## Al(CH₃)₃Cl* → Al(CH₃)₂Cl* + CH₃* on Mo(111)
optB88-vdW//rev-vdW-DF2 results
remark: the same calculation in rev-vdW-DF2 missed its lab check
activation barrier from the adsorbed reactant: 0.01 eV

## Al(Me-amd)(C₂H₅)* → Al(Me-amd)* + C₂H₅* on the Al/Ir-terminated IrAl(110) surface, Me-amd: N,N'-dimethylacetamidinate
RPBE//rev-vdW-DF2 results
remark: an earlier saddle may be higher; the top lies below the separated reactants or products
activation barrier from the adsorbed reactant: -0.13 eV

## dissociation of adsorbed PH into adsorbed H and P on Ru(0001)
r2SCAN+rVV10//rev-vdW-DF2 results
remark: the same calculation in rev-vdW-DF2 missed its lab check
activation barrier from the adsorbed reactant: 0.19 eV

## elementary step *BO → *B + *O on the Si-terminated tetragonal MoSi₂(112) surface
optB88-vdW//rev-vdW-DF2 results
remark: the same calculation in rev-vdW-DF2 missed its lab check; a lower path, on which other bonds change too, may exist
activation barrier from the adsorbed reactant: 1.72 eV

## H-transfer step from adsorbed CH₃CH(CH₃)OH to the Cu(111) surface, CH₃CH(CH₃)OH* → CH₃CH(CH₃)O* + H*
r2SCAN+rVV10//rev-vdW-DF2 results
remark: the same calculation in rev-vdW-DF2 missed its lab check
activation barrier from the adsorbed reactant: 1.03 eV
energy of the transition state relative to the gas-phase reactant: 0.30 eV

## reaction chain-C6* → CCCCC* + C* on Si-terminated IrSi(011) (axes b < a < c), chain-C6: a chain of bare carbon atoms
r2SCAN+rVV10//rev-vdW-DF2 results
remark: the same calculation in rev-vdW-DF2 missed its lab check
activation barrier from the adsorbed reactant: 1.97 eV

## AlH₂* dissociation to AlH* + H* on the CoAl(110) surface exposing both Al and Co
r2SCAN+rVV10//rev-vdW-DF2 results
remark: the same calculation in rev-vdW-DF2 missed its lab check; the slab's lower magnetic state isn't used
activation barrier from the adsorbed reactant: 0.04 eV

## the reaction CH2C(C)CHCHC* → CHCHC* + CH2CC* on Sc/Si-terminated ScSi(010) (axes c < a < b)
rev-vdW-DF2 results
remark: this method missed its lab check
activation barrier from the adsorbed reactant: 1.38 eV

## Ti(NH)Cl₂* dissociation to Ti(NH)Cl* + Cl* on the TiN(100) surface exposing both N and Ti
optB88-vdW//rev-vdW-DF2 results
remark: the same calculation in rev-vdW-DF2 missed its lab check
activation barrier from the adsorbed reactant: 1.17 eV

## surface reaction cyclo[CH(O)CHCHCHCHCH](a) → CHCHCHCHCHCHO(a) on the Rh(111) facet
rev-vdW-DF2 results
remark: this method missed its lab check
activation barrier from the adsorbed reactant: 0.89 eV

## the reaction SiF2I* → SiFI* + F* on Si/Ti-terminated C54-TiSi2(131) (axes a < b < c)
optB88-vdW//rev-vdW-DF2 results
remark: the same calculation in rev-vdW-DF2 missed its lab check
activation barrier from the adsorbed reactant: 0.65 eV

## decomposition of Al(CH₃CH(CH₂)CH₃)2* to Al(CH₃CH(CH₂)CH₃)* and CH₃CH(CH₂)CH₃* on the Al/Rh-terminated (110) surface of RhAl
r2SCAN+rVV10//rev-vdW-DF2 results
remark: the same calculation in rev-vdW-DF2 missed its lab check
activation barrier from the adsorbed reactant: 0.38 eV

## SiCl₂CH₃(ads) → SiClCH₃(ads) + Cl(ads) on Si-terminated CoSi₂(111)
r2SCAN+rVV10//rev-vdW-DF2 results
remark: the same calculation in rev-vdW-DF2 missed its lab check
activation barrier from the adsorbed reactant: 0.17 eV

## reaction Ni(CH3CH(CH3)NCHCNCH(CH3)CH3)(iPr-dad)* → Ni(iPr-dad)* + CH3CH(CH3)NCHCNCH(CH3)CH3* on Si-terminated NiSi2(111), iPr-dad: 1,4-diisopropyl-1,4-diazabutadiene
RPBE//rev-vdW-DF2 results
activation barrier from the adsorbed reactant: 1.19 eV

## AlH₃I(ads) → AlH₂I(ads) + H(ads) on Al-terminated Al₃Ti(110)
RPBE//rev-vdW-DF2 results
activation barrier from the adsorbed reactant: 0.14 eV

## Co(CO)(NO)* → Co(CO)* + NO* on Co(0001)
RPBE//rev-vdW-DF2 results
remark: a ligand is bound by another atom than usual
activation barrier from the adsorbed reactant: 0.21 eV

## the reaction MoO2Br* → MoOBr* + O* on Mo/N-terminated β-Mo2N(001)
RPBE//rev-vdW-DF2 results
activation barrier from the adsorbed reactant: 1.01 eV

## the reaction cyclo[CH(SiI)CHCHCHCH]* → (Cp)* + SiI* on Si-terminated TaSi2(10-12)
optB88-vdW//rev-vdW-DF2 results
remark: the same calculation in rev-vdW-DF2 missed its lab check; only an estimate, as no saddle converged
activation barrier from the adsorbed reactant: 0.61 eV

## the reaction Hf(N(CH3)2)4* → Hf(CH3NCH2)(N(CH3)2)3* + H* on Hf/N-terminated HfN(100)
optB88-vdW//rev-vdW-DF2 results
remark: the same calculation in rev-vdW-DF2 missed its lab check; the program warned about an electronic state; the barrier may be too low, as DFT didn't follow the whole path
activation barrier from the adsorbed reactant: 0.42 eV
energy of the transition state relative to the gas-phase reactant: -3.05 eV

## HCl_ads → Cl_ads + H_ads on Mo₃Si(110), Si-terminated
r2SCAN+rVV10//rev-vdW-DF2 results
remark: the same calculation in rev-vdW-DF2 missed its lab check; the saddle is mainly another motion than the bond's breaking
activation barrier from the adsorbed reactant: 0.06 eV
energy of the transition state relative to the gas-phase reactant: -0.26 eV

## H-transfer step from adsorbed CH₃C(CH₃)OH to the Ni(111) surface, CH₃C(CH₃)OH* → CH₃C(CH₂)OH* + H*
optB88-vdW//rev-vdW-DF2 results
remark: the same calculation in rev-vdW-DF2 missed its lab check
activation barrier from the adsorbed reactant: 0.68 eV

## the reaction SiCl3N(C(CH3)(NCH3))(CH3)* → SiCl2N(C(CH3)(NCH3))(CH3)* + Cl* on Ni/Si-terminated NiSi(111)
rev-vdW-DF2 results
remark: this method missed its lab check; a lower, chelated state may have been missed
activation barrier from the adsorbed reactant: 0.78 eV

## reaction Cu(dmap)2* → Cu(CH3N(CH3)CH2C(CH3)O)(dmap)* + H* on Al-terminated θ-CuAl2(001), dmap: 1-dimethylamino-2-propoxide
optB88-vdW//rev-vdW-DF2 results
remark: the same calculation in rev-vdW-DF2 missed its lab check; the barrier may be too low, as DFT didn't follow the whole path
activation barrier from the adsorbed reactant: 1.26 eV
energy of the transition state relative to the gas-phase reactant: -3.59 eV

## WO(OH)* → WO* + OH* on W(110)
optB88-vdW//rev-vdW-DF2 results
remark: the same calculation in rev-vdW-DF2 missed its lab check
activation barrier from the adsorbed reactant: 1.10 eV